Computed values

* Al5Sb2P2As in C2, No. 5: WC (remark: doubtful: it includes the strain energy of another functional's geometry) excess enthalpy over a mechanical mixture of I-4 Al5P4As and I-4 Al5Sb4As 23.61 meV/atom